DFT results

[r²SCAN with HSE06 band edges] Ga7AlO12 (P-1), Ga vacancy, site 2i at 0.09 0.09 0.7, in the growth that favours it most: defect formation enthalpy with the Fermi energy at midgap = 4.58 eV
[r²SCAN with HSE06 band edges] tetragonal Ag2GeMgO4 (I-4), hydrogen in an interstitial position, assuming phase equilibrium with the bulk decomposition products: defect formation enthalpy with the Fermi energy at midgap = 0.75 eV
[r²SCAN with HSE06 band edges] hexagonal H3NO6Sr2 (P-62m), strontium vacancy, assuming phase equilibrium with the bulk decomposition products: defect formation enthalpy with the Fermi energy at midgap = 3.42 eV
[r²SCAN with HSE06 band edges] tetragonal AsBaFZn (P4/nmm), fluorine vacancy, growth conditions giving the lowest defect formation energy: defect formation enthalpy with the Fermi energy at midgap = 0.20 eV
[r²SCAN+rVV10 with HSE06 band edges] monoclinic silicon(IV) selenide (P21/c), silicon vacancy, site 4e, (x, y, z) = (0.16, 0.15, 0.28), μ limit with the lowest defect E_form (remark: further charges may be stable): defect formation enthalpy with the Fermi energy at midgap = 0.96 eV
[r²SCAN with HSE06 band edges] trigonal ordered Mg0.5Hg0.5S (P3m1), antisite mercury on the sulfur sublattice, Wyck. 1a, frac. coords. 0 0 0.63, most defect-favoring growth limit: defect formation enthalpy with the Fermi energy at midgap = 0.65 eV
[r²SCAN with HSE06 band edges] SrAs2O6 (P-31m), interstitial O, in the growth that favours it most: defect formation enthalpy with the Fermi energy at midgap = 2.92 eV
[r²SCAN with HSE06 band edges] tetragonal AgCu2PSe4 (I-42m), copper-site zinc, growth conditions giving the lowest defect formation energy (remark: further charges may be stable): defect formation enthalpy with the Fermi energy at midgap = 0.84 eV
[r²SCAN+rVV10 with HSE06 band edges] triclinic ITaTe4 (P-1), iodine vacancy, assuming phase equilibrium with the bulk decomposition products: defect formation enthalpy with the Fermi energy at midgap = 0.34 eV
[r²SCAN with HSE06 band edges] orthorhombic BFN2Sr2 (Pnma), antisite boron on the nitrogen sublattice, 4c site (0.32, 0.25, 0.73), most favorable growth conditions for this defect: defect formation enthalpy with the Fermi energy at midgap = 2.98 eV
[r²SCAN with HSE06 band edges] orthorhombic CsF2H4N (Pnma), cesium vacancy, assuming phase equilibrium with the bulk decomposition products (remark: further charges may be stable): defect formation enthalpy with the Fermi energy at midgap = 1.75 eV
[r²SCAN with HSE06 band edges] CsOH (Pnma), interstitial Li, in the growth that favours it most: defect formation enthalpy with the Fermi energy at midgap = 0.38 eV